{"compound": "Hf4MnGa", "space_group": "P4/mcc, No. 124", "method": "SevenNet-0 (machine-learned potential)", "wavenumber of the lowest-lying optical phonon at the Brillouin zone centre (negative if imaginary) [cm-1]": 58.37}
{"compound": "FeZnGe2O6", "space_group": "R3, No. 146", "method": "PET-OMat-S (machine-learned potential)", "wavenumber of the lowest-lying optical phonon at the Brillouin zone centre (negative if imaginary) [cm-1]": 112.3}